Calculated properties

We ran r2SCAN+rVV10 on rescaled PBEsol geometries on the cobalt metal (10-12) surface (space group P63/mmc, No. 194) (unreconstructed, terrace ending in a close pair of planes, vicinal to (10-11), second lowest-energy edge termination in PBEsol, whose least coordinated atom is Co with 7 neighbours) (remark: not checked against measurements) and found that its vacuum work function is 4.6 eV. As measured, Co (phase not stated) has a work function of 5 eV (clean surface in vacuum).
We ran DFT-r2SCAN on a Zn atom (bonded to 4 O; 3.51 Å from the defect) at an O vacancy holding one H (charge +1; as H on metal; the missing O was bonded to 1 Ga and 3 Zn; nearest metals Ga at 1.8 Å, Zn at 2.0 Å, Zn at 2.3 Å, Zn at 3.1 Å and Ga at 3.4 Å) in a-GaZnO (Ga:Zn = 1:2) (remark: such values missed their lab check; a learned potential made the glass; includes a lasting rearrangement of the glass) and found that its ⁶⁷Zn C_Q is -27.1 MHz and its electric-field-gradient (EFG) asymmetry η is 0.83.
When the carbon interstitial in hafnium metal (space group P63/mmc, No. 194) (most stable site, C next to 6 Hf, C taken from diamond) is calculated with DFT-r2SCAN (remark: this method missed its lab check on heats of solution), the solution energy without ZPE correction is -2.16 eV.
When AlH(CH3)2* dissociation into Al(CH3)2* and H* on Al-terminated Al3Ti(110) with 10.0 preadsorbed Cl atoms per nm² (1.4 nm² cell) is calculated with r2SCAN+rVV10//rev-vdW-DF2 (remark: the same calculation in rev-vdW-DF2 missed its lab check on clean surfaces' barriers; the surface itself rearranges; the layer rearranges into a lower form than its reference; an adsorbed state may be short-lived; the layer has a lower arrangement that the search missed; the barrier may be far too high, as the path may not begin at the reactant's lowest pose; the saddle has no imaginary mode on a rigid slab; may include a further rebuilding of the surface), the reverse reaction barrier with respect to separately adsorbed products is 1.18 eV.
When the band of the O-H stretch of weakly hydrogen-bonded OH bonded to Si (3 modes per cell) at the reacting site after the step O-MoCl4* + BEt3 → O-MoEtCl3* + BEt2Cl (earlier: MoCl5 binds at O-H and loses Cl as HCl) on alpha-cristobalite SiO2 (101) surface carrying 4.9 × 10¹⁴ single silanols/cm² (1.6 nm² cell) is calculated with rev-vdW-DF2 (remark: the product may have lower forms), the average bond length for the stretching mode is 0.976 Å.
When P_Si near the SiO2/Si(001) interface (2.7 Å into the Si from interface 1) is calculated with DFT-HSE06 (remark: one site in one model; one charge is only metastable; includes a wider rearrangement of the stack; this method missed its lab check), the 0/-1 trap level above the silicon valence band edge is 1.23 eV.
When gaseous Y(SiH3)Cl2 (name: dichloro(silyl)yttrium) is calculated with G0W0@ωB97X-D3(BJ)//ωB97X-D3(BJ) (remark: not checked against measurements), the vertical ionization energy from occupied level 7 (counted from the HOMO, degenerate levels as one) is 13.0 eV, the vertical ionization energy from occupied level 8 (counted from the HOMO, degenerate levels as one) is 17.1 eV, the vertical ionization energy from occupied level 9 (counted from the HOMO, degenerate levels as one) is 24.2 eV and the vertical ionization energy from occupied level 10 (counted from the HOMO, degenerate levels as one) is 34.2 eV.
We ran DFT-r2SCAN on an added K atom in a-Y2Si2O7 (Fermi level at mid-gap) (remark: not checked against measurements; a learned potential made the glass) and found that its preferred charge state is 1 e.